Calculated properties

[PET-OMat-S (machine-learned potential)] GaB₅N₃P₃ in P6̄m2 (remark: doubtful: it includes the strain energy of another functional's geometry): enthalpy of formation = 0.17 eV/atom
[SevenNet-l3i5 (machine-learned potential)] CoNi3Si8 in Imma: enthalpy of formation = -0.40 eV/atom
[PBE+U] KCoGaF₆ in Imma: enthalpy of formation = -2.81 eV/atom
[SevenNet-0 (machine-learned potential)] ordered Hf₀.₅Zr₀.₅O₂ in P2₁2₁2: enthalpy of formation = -3.47 eV/atom
[MACE-MPA-0 (machine-learned potential)] TaWS₄ in P6̄m2 (remark: doubtful: it includes the strain energy of another functional's geometry): enthalpy of formation = -0.90 eV/atom
[DFT (LDA)] ZnGeSi2N4 in I-4: enthalpy of formation = -0.75 eV/atom
[DFT (PBE)] ZrGeO₄ in P4̄m2: enthalpy of formation = -2.28 eV/atom
[PET-OMAD-S (machine-learned potential)] Ga₂B₂N₃P in Amm2: enthalpy of formation = -0.24 eV/atom
[PBE+D4] B₂AsSb in P4̄m2: enthalpy of formation = 0.24 eV/atom
[MACE-MPA-0 (machine-learned potential)] LuScAl₂O₆ in P2₁/c: enthalpy of formation = -3.26 eV/atom
[DFT (PBE)] fct CoPt: enthalpy of formation = -0.09 eV/atom
[RPBE] YInAl2N4 in P2/m (remark: doubtful: it includes the strain energy of another functional's geometry): enthalpy of formation = -0.60 eV/atom
[LAK] Mn3FeGe4 in R3 (remark: doubtful: it includes the strain energy of another functional's geometry): enthalpy of formation = 0.14 eV/atom
[rev-vdW-DF2] TaMoSe₄ in P6̄m2: enthalpy of formation = -0.73 eV/atom
[DFT (PBEsol)] CoFeB in Ima2: enthalpy of formation = -0.35 eV/atom
[DFT (PBE)] In₃Al₃P₄As₂ in Cm: enthalpy of formation = -0.38 eV/atom
[DFT (PBEsol)] YScO₃ in R3̄c: enthalpy of formation = -3.57 eV/atom
[DFT (r2SCAN)] LaLuAl₂O₆ in Imm2 (remark: doubtful: it includes the strain energy of another functional's geometry): enthalpy of formation = -3.66 eV/atom
[SevenNet-0 (machine-learned potential)] TaMoW₂ in P2/m: enthalpy of formation = -0.20 eV/atom
[vdW-DF] Nb₃WNi₄Si₄ in Pm (remark: doubtful: it includes the strain energy of another functional's geometry): enthalpy of formation = -0.46 eV/atom
[PET-OMat-S (machine-learned potential)] In4Al2P3As3 in Pmm2: enthalpy of formation = -0.32 eV/atom
[DFT (LDA)] MoCrAs4 in P2 (remark: doubtful: it includes the strain energy of another functional's geometry): enthalpy of formation = -0.04 eV/atom
[SevenNet-l3i5 (machine-learned potential)] Sn₂CO in R3̄m: enthalpy of formation = 0.27 eV/atom
[DFT (r2SCAN)] HfPbCSn in P3m1: enthalpy of formation = 0.65 eV/atom
[PET-OMAD-S (machine-learned potential)] CsZn4As3 in P4/mmm: enthalpy of formation = -0.28 eV/atom
[DFT (r2SCAN)] ZnCuO2 in P4/mmm: enthalpy of formation = -1.05 eV/atom
[DFT (r2SCAN)] H2Hg2SiO5 in Imm2: enthalpy of formation = -1.28 eV/atom
[DFT (PBEsol)] ordered InP₀.₄As₀.₆ in R3m (remark: doubtful: it includes the strain energy of another functional's geometry): enthalpy of formation = -0.18 eV/atom
[DFT (PBEsol)] MgScCH in P4/mmm: enthalpy of formation = -0.36 eV/atom
[DFT (LDA)] CuGaSeTe in P3m1 (remark: doubtful: it includes the strain energy of another functional's geometry): enthalpy of formation = 0.00 eV/atom
[DFT (PBEsol)] Ba3ZrNb2O9 in P4/mmm: enthalpy of formation = -3.14 eV/atom
[DFT (PBE)] WCoSi in Pnma: enthalpy of formation = -0.39 eV/atom